* clean α-Al2O3(0001), surface O atom (bonded to 3 Al, and to Al of the adsorbate; 0.2 Å below the adsorbate-free surface's top heavy atom; one of 3 alike) beside intact adsorbed AlMeCl2, coverage = 0.73/nm2: r2SCAN+rVV10 length of the shortest oxygen–aluminum bond 1.79 Å, longest O-Al bond distance 2.01 Å, O–Al bond length to the adsorbate 1.86 Å